WC predicts that AuBS<sub>2</sub> in P2<sub>1</sub> has a hole conductivity effective mass (directional harmonic mean) of 0.654 m_e.
SCAN gives the (010) face of ordered MgS<sub>0.5</sub>Se<sub>0.5</sub> in Pmmn (t<sub>film</sub> = 16.0 Å) an IP of 5.24 eV.
MACE-MPA-0 (machine-learned potential) predicts that the (100) face of ordered MgSn<sub>0.5</sub>Si<sub>0.5</sub>P<sub>2</sub> in I-4 (t<sub>film</sub> = 11.6 Å) has a surface formation energy of 0.93 J m⁻².
PET-OMAD-S (machine-learned potential) gives ordered IrBiTe<sub>0.25</sub>S<sub>0.75</sub> in R3 a bulk modulus K of 130 GPa.